Task: estimate the PET-OMat-S (machine-learned potential) result for orthorhombic CdPPbSb [I2₁2₁2₁, no. 24].
Answer: isotropic shear modulus μ (Hill approximation) 13.28 GPa, E_VRH 35.70 GPa, polycrystalline Poisson's ratio ν (Hill average) 0.344, v_L (polycrystal) 3.048 km/s, v_t (polycrystal) 1.485 km/s and elastic-constant Debye temperature T_D 155.5 K

Task: estimate the MACE-MPA-0 (machine-learned potential) result for monoclinic CoNi₂Pd₆Sn₃ [C2/m, no. 12].
Answer: isotropic shear modulus μ (Hill approximation) 58.80 GPa, E_VRH 155.0 GPa, polycrystalline Poisson's ratio ν (Hill average) 0.318, v_L (polycrystal) 4.593 km/s, v_t (polycrystal) 2.372 km/s and elastic-constant Debye temperature T_D 317.1 K

Task: estimate the MACE-MPA-0 (machine-learned potential) result for trigonal Co₇Fe₂ [P3̄1m, no. 162].
Answer: isotropic shear modulus μ (Hill approximation) 56.18 GPa, E_VRH 150.1 GPa, C11 277.1 GPa, C12 106.6 GPa, C13 74.14 GPa and C33 310.4 GPa

Task: estimate the PET-OMAD-S (machine-learned potential) result for ScNbN2 [P-3m1].
Answer: isotropic shear modulus μ (Hill approximation) 148.3 GPa, E_VRH 370.3 GPa, max. Γ phonon freq. (computed cell) 661.7 1/cm, E − E(P63/mmc ordering) 166.0 meV atom⁻¹, polycrystalline Poisson's ratio ν (Hill average) 0.249 and v_L (polycrystal) 8.304 km/s